DFT results

According to r2SCAN meta-GGA, CrSi2 [Fddd] (+1.12% shear strain between [010] and [100]) has a median optical transition energy of 2.634 eV, a strain energy of 0.834 meV per atom and a σ_shear of 2.066 GPa.
According to GGA-PBEsol, cadmium titanium oxide (CdTiO3) [Pnma, no. 62] (+1.6% [001] uniaxial strain, lateral dimensions fixed) has a median optical transition energy of 4.574 eV, a strain energy of 2.584 meV per atom and a σ_uniaxial (tensile > 0) of 5.130 GPa.
At the GGA-PBEsol level, CsKCu2C4 [P4/mmm, no. 123] shows a median optical transition energy of 4.178 eV.
According to TASK, Rb2Ag2ZrSe4 [C222, no. 21] (at a pressure of 2 GPa) has a median optical transition energy of 6.579 eV.
At the r2SCAN+D3(BJ) level, Hf3TiSe8 [R-3m, no. 166] shows a median optical transition energy of 2.712 eV.
At the SCAN level, MgSiO3 post-perovskite [Cmcm] (-3% biaxial strain in the (001) plane) shows a median optical transition energy of 15.06 eV, a strain energy of 27.99 meV per atom and a half-trace of the in-plane stress tensor (compression negative) of -18.84 GPa.
According to sX-LDA, CsInBiH [P3m1, no. 156] (-1% (0001) biaxial strain) has a median optical transition energy of 2.497 eV.
At the TASK level, Mg3BN3 [P4/mmm] shows a median optical transition energy of 9.247 eV.
According to r2SCAN meta-GGA, rhombohedral double perovskite Ba2BiSbO6 (+1% (0001) biaxial strain) has a median optical transition energy of 7.463 eV, a strain energy of 2.013 meV per atom and a half-trace of the in-plane stress tensor (compression negative) of 2.242 GPa.
At the SCAN+rVV10 level, LaLu2TaO7 [Cmcm] (+1.5% biaxial strain in the (001) plane) shows a median optical transition energy of 8.938 eV.
According to HSE06+BSE, Na2YAsO4 [P2/m] has a median optical transition energy of 5.822 eV.
According to rev-vdW-DF2, Pb3Cl2Br4 [P-3m1, no. 164] (using the Sn3Cl2Br4 cell parameters) has a median optical transition energy of 5.290 eV.
At the HSE06+BSE level, AlAsSiS [P3m1, no. 156] (+1% (0001) biaxial strain, out-of-plane dimension fixed) shows a median optical transition energy of 4.715 eV.
According to r2SCAN meta-GGA, BaLa2Nb2O9 [I4/mmm] has a median optical transition energy of 7.995 eV.
At the r2SCAN meta-GGA level, SrGa2P2 [P6_3/mmc, no. 194] (using the SrAl2P2 cell parameters) shows a median optical transition energy of 3.939 eV.
At the DFT-LDA level, LiAlSe2 [Aem2] shows a median optical transition energy of 5.800 eV and a relative energy vs. I-42d ordering of 49.51 meV per atom.
At the GGA-PBEsol level, AgAsF4 [P4/mmm] shows a median optical transition energy of 6.590 eV.
At the AM05+U level, Cu2B2S3Se [Pc, no. 7] shows a median optical transition energy of 5.500 eV.
According to WC, NaLi2AcP2 [P-3m1, no. 164] has a median optical transition energy of 3.497 eV.
According to GGA-PBEsol, K2SnH5F [I4mm, no. 107] has a median optical transition energy of 6.855 eV and a m_h* (harmonic average over directions) of 0.816 mₑ.
At the GGA-PBEsol level, silver niobium oxide (AgNbO3) [C2/m, no. 12] shows a median optical transition energy of 5.970 eV.
According to rVV10, carbon disulphide (CS2) [Cmce, no. 64] (-2.4% (001) biaxial strain, out-of-plane dimension fixed) has a median optical transition energy of 3.830 eV.
At the B3PW91 level, ScB3N4 [Amm2] (Ima2 order) shows a median optical transition energy of 8.486 eV.
At the GGA-PBEsol level, Y6ScGaN8 [P2/m, no. 10] shows a median optical transition energy of 3.554 eV.
At the AK13 level, potassium niobium oxide (KNbO3) [Pm-3m, no. 221] (+3% [001] uniaxial strain, lateral dimensions fixed) shows a median optical transition energy of 4.990 eV.
At the r2SCAN meta-GGA level, YAlTa2O8 [P2, no. 3] shows a median optical transition energy of 9.218 eV.
At the HSE06 hybrid DFT level, bismuth titanate (Bi4Ti3O12) [I4/mmm, no. 139] (at a pressure of 5 GPa) (remark: doubtful: the result may have an error that comes from the set-up or the analysis) shows a median optical transition energy of 7.508 eV.
According to GGA-PBEsol, La6IrO12 [R-3, no. 148] (+3% (0001) biaxial strain) (remark: doubtful: two programs disagree under PBEsol) has a median optical transition energy of 5.925 eV.
According to GGA-PBEsol, PbSnMgTe3 [C2/c, no. 15] (C2 atomic arrangement with 71% mixed pairs) (remark: doubtful: a label or description may not fit the structure that was computed) has a median optical transition energy of 1.962 eV and a relative energy vs. Imm2 ordering of -2.493 meV per atom.
According to HSE06+BSE, Ir4Bi4TeS3 [R3, no. 146] has a median optical transition energy of 3.109 eV.
At the r2SCAN meta-GGA level, BeCd3TeS3 [Amm2, no. 38] (using the BeHg3TeS3 cell parameters) shows a median optical transition energy of 5.798 eV.
According to r2SCAN meta-GGA, SrCuSF [P4/nmm, no. 129] ([001] axis strained uniaxially by -2.4%) has a median optical transition energy of 6.819 eV, a strain energy of 2.310 meV per atom and a σ_uniaxial (tensile > 0) of -1.669 GPa.